Calculated properties

| Compound | Space group | Case | Theory | Remark | Result | experiment |
|---|---|---|---|---|---|---|
| Rb4HCl3(110) surface | P4/mmm, no. 123 | 9.7 Å thick film | GGA-PBEsol | - | slab thickness d between the centres of the outermost atoms 6.529 angstrom; smallest interatomic separation 2.906 angstrom | - |
| InTlP2S7 | C2, no. 5 | - | GGA-PBE | - | GH 6.73 GPa; Young's modulus (Voigt–Reuss–Hill average) 17.21 GPa | - |
| TiAg2BaS4(010) surface | I222, no. 23 | 7.0 Å thick film | rev-vdW-DF2 | - | IP 5.8 eV | - |
| Bi2ScSbTe6 | - | substitutional gallium impurity at the bismuth site (site 2 of 2) in a sheet, on 1 of 4 sublattice sites | HSEsol | doubtful | conduction band minimum below the vacuum level 4.3 eV | - |
| beta-RuP4 | - | neutral ruthenium-on-phosphorus antisite defect (site 1 of 6), calculated in a cell of 30 atoms | GGA-PBEsol | - | cell spin magnetic moment 1 μB; highest spin moment of any atom 0.379 μB | - |
| Ta2SrBaO6 | P4/mmm, no. 123 | substitutional chlorine impurity at the oxygen site (site 1 of 3), on 1 of 24 sublattice sites | GGA-PBEsol | - | substitutional energy 5.0 eV | - |
| WMoS4 | Cm, no. 8 | two-dimensional crystal, 3L | LDA | - | mh* (harmonic average over directions) 0.740 m₀ | - |
| Al2O3 | Pbcn | (100) surface, 7.1 Å film | SevenNet-l3i5+D3(BJ) (machine-learned potential) | - | surface energy per unit area 1.7 J/m2 | Al2O3 (phase not stated): mean surface energy 0.905 J/m² (polycrystal) |